Formula, Theory, Remark, log10 k∞ (s⁻¹) at 200 °C, log10 k∞ (s⁻¹) at 300 °C, log10 k∞ (s⁻¹) at 400 °C
gas-phase reaction Cu(NMe2) → CuH + MeN=CH2, transition-state theory on CCSD(T)//PBE0-D3(BJ), not checked against measurements, -1.5, 1.1, 3.0